DFT results

According to r²SCAN, orthorhombic Cu₂CdGeSe₄ (Aem2, orthorhombic) has a formation energy of -0.40 eV per atom.
At the HSE level, tetragonal Na₃GaI₄ (I4/mmm, tetragonal) shows a formation energy of -1.20 eV per atom.
According to HSE, LuFeZn4 (F-43m) has a formation energy of -0.08 eV per atom.
At the MS2 level, cubic NaAu₃TiTe₄ (P4̄3m, cubic) shows a formation energy of -0.41 eV per atom.
At the r²SCAN level, orthorhombic Nb₆Mo₅Ti (Immm, orthorhombic) shows a formation energy of -0.11 eV per atom.
According to DFT-LDA, tetragonal Ti₄MnAu₃ (P4/mmm, tetragonal) (remark: doubtful) has a formation energy of -0.43 eV per atom.
At the GGA-PBEsol level, trigonal MgCd₅O₆ (P31m, trigonal) shows a formation energy of -1.28 eV per atom.
According to DFT-LDA, tetragonal ScVFe₂C (P4/mmm, tetragonal) has a formation energy of -0.22 eV per atom.
At the revTPSS level, InB6Sb7 (R3) (remark: doubtful: it includes the strain energy of another functional's geometry) shows a formation energy of 0.43 eV per atom.
According to r²SCAN+D3(BJ), monoclinic SiTe₂ (P2₁/c, monoclinic) has a formation energy of -0.07 eV per atom.
At the r²SCAN level, rhombohedral Sc₂InGaO₆ (R3, rhombohedral) (R3 ordering, 67% unlike pairs) shows a formation energy of -2.82 eV per atom.
According to HSE, monoclinic MgAgGaTe₃ (Cm, monoclinic) has a formation energy of -0.59 eV per atom.